DFT results

Mg2HgZnSe4 [I-42m] | DFT-PBEsol | K$_{0}$ 53 GPa